* hexagonal Gd2O3(0001) surface, 5.8 Å film: r²SCAN largest atomic spin magnetic moment 6.835 Bohr magnetons
* perovskite KNiF3 [Pm-3m]: r²SCAN largest atomic spin magnetic moment 1.681 Bohr magnetons [expt.: ordered moment 1.9 μB (perovskite, for Ni, neutron diffraction)]
* CrNbSe2S2, sheet: HSEsol largest atomic spin magnetic moment 2.941 Bohr magnetons
* CrI3, sheet: revPBE largest atomic spin magnetic moment 3.414 Bohr magnetons
* Cr2CdSe4 spinel: DFT-LDA largest atomic spin magnetic moment 3.288 Bohr magnetons
* VTiS4 [P2/m, #10], sheet, 2 layers: DFT-LDA (remark: doubtful) largest atomic spin magnetic moment 0.000 Bohr magnetons
* GaAlFe2F10 [C2/m, #12]: r²SCAN largest atomic spin magnetic moment 3.622 Bohr magnetons
* Cu3Ni2, (001) film, about 13 Å thick ({110} on the underlying cubic axes), with Co for the outermost Ni: GGA-PBE largest atomic spin magnetic moment 1.849 Bohr magnetons
* WMoCuLi2O8 [P1, #1]: GGA-PBE largest atomic spin magnetic moment 0.592 Bohr magnetons
* ilmenite-type TiNiO3: r²SCAN (remark: not the ground state) largest atomic spin magnetic moment 1.627 Bohr magnetons [expt.: ordered moment 2.2 μB (trigonal, for Ni, 4.2 K)]
* Mg16O15N [Im-3m, #229]: GGA-PBE largest atomic spin magnetic moment 0.768 Bohr magnetons
* SnCoO3 [R32, #155]: rSCAN largest atomic spin magnetic moment 2.676 Bohr magnetons
* CuNaO [I4/mmm, #139], substitutional nickel impurity at the copper site (Ni_Cu), 1 in 12: PW91 largest atomic spin magnetic moment 0.761 Bohr magnetons
* Co2EuAs2(101) surface [I4/mmm, #139], 11.1 Å film: GGA-PBEsol largest atomic spin magnetic moment 6.520 Bohr magnetons
* NiO [R-3m, #166]: WC largest atomic spin magnetic moment 1.294 Bohr magnetons [expt.: ordered moment 2 μB (rhombohedral, for Ni, neutron diffraction)]
* GdLiSe2 [R-3m, #166]: GGA-PBEsol largest atomic spin magnetic moment 6.901 Bohr magnetons